Computed values

With r²SCAN on PBEsol geometries, we obtain for O atoms randomly occupying interstitial sites in RhSi (space group No. 62) (concentration of 12.0 per 100 host sites) (remark: a cell changed shape, which a film might not allow) a density of states at the Fermi level of 0.30 states/(eV atom).